crystal & lab value & method & superconducting temperature by anisotropic Eliashberg theory [K] \\
\hline
full-Heusler YPd2Sn & superconducting temperature 4.92 K (D0_3 (BiF3 type)) & anisotropic Eliashberg theory in PBEsol & 5.3 \\